compound & space group & system & theory & remark & result \\
\hline
pristine (010) facet of Pnma NiSi (smallest lattice constant b) & - & Cl atom (in Cl4W; bonded to W, and to Ni of the surface; Cl-W 2.31 Å, Cl-surface Ni 2.29 Å) of reacted WCl5 (split into Cl4W (on Ni and Si) and Cl (on Si)), coverage 0.89 per nm² & RPBE ΔSCF on r2SCAN+rVV10 geometries & not checked against measurements; the thin slab distorts; the surface is metastable, as it has a lower form; other products may be lower & BE(Cl 2p3/2) + Φ(adsorbate-free surface) − BE(Cl 2p3/2, Cl bonded to H in HCl gas) -3.72 eV \\
amorphous In-Ga-Zn oxide (In:Ga:Zn = 1:4:1) & - & O atom (neighbours Ga at 1.84 Å (which has 4 O), Ga at 1.89 Å (4 O), Ga at 1.90 Å (4 O)), defect-free, quenched sample 8, 1 eV broadening, energy scale calibrated to ZnO's measured peak & r2SCAN with a full core hole & such values missed their lab check; a learned potential made the glass & O K-edge XANES onset energy at σ = 0.25 Mb 533.16 eV; O K-edge absorption centroid position in the 528–548 eV window 538.69 eV; location of the 1st of 2 maxima in the O K-edge absorption cross-section 534.8 eV; hν at the 2nd of 2 O K-edge absorption maxima 538.2 eV \\
the reaction SiH2I2* → SiHI2* + H* on Si-terminated tetragonal WSi2(112) precovered with 5.6 I per nm² & - & 1.24 nm² cell & harmonic transition-state theory on optB88-vdW//rev-vdW-DF2 & the same calculation in rev-vdW-DF2 missed its lab check on clean surfaces' barriers; the layer has a lower arrangement that the search missed; the barrier may be too high, as the path starts above the reactants' lowest state; the surface itself rearranges; the layer rearranges into a higher form than its reference, and a lower one may exist; may include a further rebuilding of the surface; a lower path, on which other bonds change too, may exist & log10 of the reactive uptake coefficient at 300 °C, excluding site blocking by the layer -20.1 \\
β-Ga2O3 & C2/m & N on O's site next to interstitial H, on the O site with 3 Ga neighbours at a mean 1.91 Å, net spin 1 μB at charge +3 and 0 μB at charge +2, in a metastable form at charge +2 & DD-r2SCAN & the pair isn't bound at some charges; such values missed their lab check & vertical PL energy, conduction band electron captured by the defect at q = +3 1.29 eV; vertical optical transition energy for electron ionization at q = +2 4.79 eV \\
Al–ligand bond cleavage on Al-terminated Ni$_{2}$Al$_{3}$(10$\bar{1}$1) (Al(CH$_{3}$CH(CH$_{2}$)CH$_{3}$)Cl* → AlCl* + CH$_{3}$CH(CH$_{2}$)CH$_{3}$*) & - & - & RPBE//rev-vdW-DF2 & this method puts whole depositions too far uphill & Δ$_{r}$E for separately adsorbed species -0.56 eV \\
amorphous oxide with a metal composition of In:Ga:Zn = 4:1:1 & - & O atom (bonded to 2 In and 1 Ga; 3.10 Å from the defect) at an O vacancy (charge 0; the missing O was bonded to 3 In and 1 Zn; nearest metals In at 1.9 Å, In at 2.2 Å, Zn at 2.5 Å, In at 2.6 Å and Ga at 3.2 Å) & r2SCAN & not checked against measurements; a learned potential made the glass; with the core hole its sign may differ & O 1s BE shift (initial state only) vs. mean O BE of the defect-free film 0.10 eV; initial-state chemical shift of the O 1s XPS binding energy from the same atom's defect-free value 0.03 eV \\
SiMe4 adsorbed on fluorinated bixbyite In2O3(111), with 3.4 bridging F per nm² & - & coverage 0.56 per nm², intact & r2SCAN+rVV10 & not checked against measurements & ΔE$_{ads}$ (negative means binding) -0.71 eV \\
hexagonal boron nitride & - & Va$_{B}$–Be$_{B}$ center, at the measured lattice, charge -1, spin 1/2, about C1 symmetry, nucleus: N with 3 B at 1.43 to 1.44 Å, 2.39 Å from the atom with the most spin & r2SCAN on HSE06 geometries & - & ¹⁴N nuclear quadrupole coupling constant -0.28 MHz; integrated spin magnetization in the atom's Voronoi volume 0.043 electrons \\
PbZrO$_{3}$ (lead zirconate) & Pbam, no. 55 & Ru$_{i}$ defect & G0W0@r2SCAN + r2SCAN relaxation energies & a lower state may be missing; less sure for a partly filled d or f shell; the host's gap is unsure; not converged with the cell's size; not checked against measurements & (+2/+1) double donor level above the valence band 2.20 eV; (+1/0) donor level above the valence band 2.60 eV; (0/-2) transition level above the valence band 3.32 eV \\
α-cristobalite SiO$_{2}$(101) with an F coverage of 4.9 nm⁻² & - & ligand transfer F* + SnCl4 → Cl* + SnFCl3, which hands Cl to a top Si atom (originally bonded to 3 O and 1 F), 1.63 nm² cell & r2SCAN+rVV10 & this method missed its lab check on barriers & activation energy from the adsorbed state 1.49 eV; transition-state energy relative to the separated reactants 1.11 eV; transition-state energy relative to the adsorbed products 0.71 eV; overall energy barrier, desorption included (largest energy rise from any state to any later state) 1.49 eV \\
O vacancy near the Al$_{2}$O$_{3}$/In-terminated InP(001) interface & - & 0.1 Å into the amorphous Al2O3 from interface 1, the upper cation-terminated (001) face of InP against Al2O3, total charge 0, reaction: the O vacancy + H2 → 2 H on its cations & HSE06 & one path at one site in one model; the products have a lower arrangement; not checked against measurements & relative energy of the final state (zero: separated neutral site and H$_{2}$ gas molecule) 0.67 eV \\
Si2N2O & Cmc21 & Ni on Si's site, charge +1, spin 5/2, about C1 symmetry, nucleus: O with 1 Si at 1.61 Å and 1 Ni at 1.75 Å, 1.75 Å from the atom with the most spin & DD-PBE0 on HSE06 geometries & - & ¹⁷O isotropic hyperfine coupling constant -14.5 MHz; ¹⁷O anisotropic HFCC A$_{aniso}$ (A∥ = A$_{iso}$ + 2A_aniso) -2.70 MHz; e²qQ/h for ¹⁷O -3.56 MHz; integrated spin magnetization in the atom's Voronoi volume 0.231 electrons \\
W$_{5}$Si$_{3}$ (pentatungsten trisilicide) & I4/mcm, no. 140 & Va$_{W}$–N$_{i}$ center, vacancy on the 16k W site, in a hole beside the vacant site & PBEsol & not checked against measurements; a lower pair with a displaced host atom isn't counted & ΔE$_{f}$ relative to the most stable N site (W-rich limit set by E$_{f}$ = 0 for a native defect) 1.42 eV; ΔE$_{f}$ relative to the most stable N site (Si-rich limit set by E$_{f}$ = 0 for a native defect) 0.77 eV; defect formation energy relative to the lowest-energy N site, with chemical potentials halfway between their extremes 0.77 eV \\
gaseous Si(OH)(OEt)2 & - & name: diethoxo(hydroxo)silicon & G0W0@ωB97X-D3(BJ)//ωB97X-D3(BJ) & not checked against measurements & negative of the energy of occupied level 19 relative to vacuum, counted from the highest, degenerate levels grouped 20.7 eV; negative of the energy of occupied level 20 relative to vacuum, counted from the highest, degenerate levels grouped 24.2 eV; negative of the energy of occupied level 21 relative to vacuum, counted from the highest, degenerate levels grouped 30.9 eV; negative of the energy of occupied level 22 relative to vacuum, counted from the highest, degenerate levels grouped 31.6 eV \\
2H-aluminum nitride & - & Fe$_{Al}$ defect, net spin 4 μB at charge +1 and 5 μB at charge 0 & DD-r2SCAN & such values missed their lab check & vertical PL energy, conduction band electron captured by the defect at q = +1 5.32 eV; vertical optical transition energy for electron ionization at q = 0 6.51 eV; E$_{em}$ for hole capture at q = 0 (vertical, if radiative) 0.14 eV; vertical photoionization energy for hole emission from charge state +1 1.33 eV \\
interstitial C near the interface of nitrided SiO$_{2}$ on 4H-SiC(11$\bar{2}$0) & - & 0.1 Å into the amorphous SiO2 from interface 2, bonded to 1 H + 1 N + 1 Si at charge +2, bonded to 1 O + 2 Si at charge -2 & HSE06 & one site in one model; the defect moves or rebonds away from this site; this method missed its lab check & effective correlation energy U_eff at charge state +1 0.03 eV \\
amorphous oxide with a metal composition of In:Ga:Zn = 1:1:2 & - & H atom (neighbours Zn at 1.69 Å (which has 3 O), Zn at 1.72 Å (3 O); nearest O at 2.60 and 2.84 Å) at an O vacancy holding one H (charge +1; as H on metal; the missing O was bonded to 1 Ga and 3 Zn; nearest metals Zn at 1.8 Å, Zn at 1.8 Å, Zn at 2.2 Å, Ga at 2.7 Å and Zn at 3.3 Å) & r2SCAN & such values missed their lab check, which had only other elements; a learned potential made the glass & ²H QCC (C_Q) 0.054 MHz; η (EFG) 0.39 \\
adsorbed MoOBr$_{4}$ on Si-terminated Mo$_{5}$Si$_{3}$(110) & - & - & rev-vdW-DF2 & - & change in zero-point energy upon adsorption 0.02 eV; Bader net charge Q$_{ads}$ -1.87 e; ΔΦ upon adsorption (1 adsorbate per 1.01 nm²) 0.65 eV; wavenumber of the stiffest harmonic adsorbate mode 674 cm⁻¹ \\
Si-O bond breaking by OH⁻(aq) in SiO$_{2}$ modeled as a Si(OH)$_{2}$F-OSiH$_{3}$ cluster & - & 4 further explicit waters, etchant at 1 mol/L, associative path & DLPNO-CCSD(T)/CBS//B3LYP-D4 plus ωB97M-V/SMD solvation & this method missed its lab check & Gibbs free energy of the reactant complex relative to the separated reactants at 25 °C -32.2 kJ mol⁻¹; free energy of TS1 with respect to the isolated reactants at 25 °C (Si–O formation with 2 H transfers) 33.6 kJ mol⁻¹; ΔG(separated reactants → intermediate adduct) at 25 °C -22.6 kJ mol⁻¹; Gibbs free energy of TS2 (Si–O bond cleavage) relative to the separated reactants at 25 °C 14.2 kJ mol⁻¹; G$_{rel}$ of the product complex (25 °C, reference: infinitely separated reactants) -20.3 kJ mol⁻¹ \\
HF/HCl attack on the Si–N bond of Si(OSiH$_{3}$)(NH$_{2}$)$_{2}$–NHSiH$_{3}$ (SiON cluster model) in water & - & 3 further explicit waters, etchant at 1 mol/L, its parts already together, associative path & ωB97M-V/C-PCM//B3LYP-D4 & this method missed its lab check; the change with temperature is unreliable; probably overstates the barrier, as another protonated group would leave first; ωB97M-V's Si-N barriers are far below those from measured etch rates & log₁₀(k$_{TST}$/s⁻¹) per bond (80 °C, [preassociated etchant] = 1 M) 7.2 \\
inverse spinel zinc orthostannate & P4$_{1}$22, no. 91 & As$_{i}$ defect & HSE06 & - & nearest-neighbour distance d$_{NN}$ of As (neighbour: O), charge +3 1.75 Å; nearest-neighbour distance d$_{NN}$ of As (neighbour: O), charge +1 1.84 Å \\
clean GaAs(110) surface under −3.0% in-plane strain & - & reaction PH3(g) → PH2* + H* (dissociative adsorption; PH2 goes to the Ga atom and H to the As atom) at two bonded surface atoms (bare Ga and bare As), 1.27 nm² cell & r2SCAN+rVV10 & - & TS distance between the P and Ga atoms that become bonded 2.36 Å; TS distance between the H and As atoms that become bonded 1.72 Å; TS bond length of the P–H bond that is cleaved 1.86 Å; lower limit of the transition-state imaginary frequency 841 cm⁻¹ \\
[La(C$_{2}$O$_{4}$)(OH)(H$_{2}$O)$_{5}$] species in an aqueous medium & - & distorted dodecahedral, singlet, ligand bound by 2 carboxyl O; ligand, in any protonation state: oxalate & B3LYP-D4/C-PCM with no outer waters & - & shortest La–O bond distance to the ligand's carboxyl O 2.518 Å; length of the longest lanthanum–carboxyl oxygen bond 2.524 Å; bond distance between lanthanum and the hydroxyl oxygen 2.408 Å; minimum La–O(H2O) bond distance 2.650 Å; d$_{max}$(La–OH2) 2.874 Å \\
β-Si$_{3}$N$_{4}$(10$\bar{1}$0) with 4.5 NH$_{2}$ and 4.5 NH per nm², after replacing 3.0 NH$_{2}$ per nm² by F & - & reaction NH2(surface) + 1/2 F2(g) → F(surface) + 1/2 N2(g) + H2(g), 1.32 nm² cell & r2SCAN+rVV10 & not checked against measurements & integral reaction energy at this coverage, averaged from zero coverage -2.91 eV \\
Si–O bond cleavage in the low-k organosilicate cluster model Si(CH$_{3}$)(OH)$_{2}$–OSi(OH)$_{3}$ by HF with HCl in aqueous solution & - & 3 further explicit waters, etchant at 1 mol/L, its parts already together, associative path & PBE0-D3(BJ)/SMD//B3LYP-D4 & this method missed its lab check; the change with temperature is unreliable & log₁₀(k$_{TST}$/s⁻¹) per bond (80 °C, [preassociated etchant] = 1 M) 4.3 \\
amorphous oxide with a metal composition of In:Ga:Zn = 3:2:1 & - & 13 O atoms (those within 4 Å of the defect) at interstitial H (charge -1; as H on metal; nearest metals Ga at 1.5 Å, In at 2.3 Å, Ga at 3.4 Å, Ga at 3.7 Å and Zn at 3.8 Å) & r2SCAN & not checked against measurements; a learned potential made the glass; usually not the lowest form at this charge; includes a lasting rearrangement of the glass; without the cell's charged background, about 0.2 eV higher per unit of positive charge & mean O 1s ΔBE (initial state, same atoms, defective minus defect-free) -0.11 eV \\
copper diffusion along the Σ5 (310)[001] symmetric tilt grain boundary in fcc aluminum & - & - & RPBE & the same calculation in r2SCAN missed its lab check & energy of the segregated solute minus that at its most stable site in bulk Al -0.34 eV \\
adsorbed OH on Al/Cu-terminated θ-CuAl$_{2}$(101) & - & 1.41 nm² cell & optB88-vdW//rev-vdW-DF2 & not checked against measurements; the surface itself rearranges; lies above a mixture of thinner and denser layers in rev-vdW-DF2 & mean reaction energy per adsorbate for forming the adlayer from H$_{2}$O(g) and H$_{2}$(g), at 2.1 nm⁻² -1.36 eV; mean reaction energy per adsorbate for forming the adlayer from H$_{2}$O(g) and H$_{2}$(g), at 4.3 nm⁻² -1.38 eV; mean reaction energy per adsorbate for forming the adlayer from H$_{2}$O(g) and H$_{2}$(g), at 6.4 nm⁻² -1.41 eV \\
atomic N on the Al-terminated Al3Ta(110) surface & - & the most weakly bound atom of an adsorbed layer of 4.3 N atoms/nm² (3 per cell), with the others left on the surface, most stable site & rev-vdW-DF2 & - & lowest of the three vibrational frequencies of N (host atoms fixed) 403 cm⁻¹; frequency ν of the second stiffest of the three localized N modes with the host held fixed 512 cm⁻¹; N local vibrational mode (LVM) frequency, highest of three, host frozen 597 cm⁻¹ \\
Y-substituted InP (F-43m, 3.12% Y occupancy on the In site, 6.1×10²⁰ cm⁻³) & - & periodic array of neutral dopants, at the undoped r2SCAN+rVV10 lattice, no spin-orbit coupling & r2SCAN & not checked against measurements & ratio of free-carrier concentration in the host bands to dopant concentration 0.00 \\
Al$_{2}$O$_{3}$ film on the Ge(001) substrate & - & added N atom (bonded to 3 Ge at 1.89 to 2.01 Å; 1.1 Å into the Ge from the interface) at a Ge dangling bond (backed by three Ge) with N in place of the Ge (charge 0; 1.1 Å into the Ge from the interface) in a stack & r2SCAN ΔSCF on HSE06 geometries & atoms' shifts narrowly missed their lab check; one small model of the interface & N 1s BE (vs. Ge VBM, calibrated to one measured peak) 396.85 eV \\
antipolar orthorhombic (Pbca) Hf0.5Zr0.5O2 with Gd on 12.5% of the cation sites and compensating vacancies on 3.12% of the O sites & - & clamped to the polar phase's (001) plane at -2% biaxial strain, in its own lowest orientation, one quasi-random Hf14Zr14Gd4O62 cell & HSE06 on r2SCAN+rVV10 geometries & not checked against measurements; 4f levels left out & computed electronic band gap (counting any defect levels) 5.34 eV \\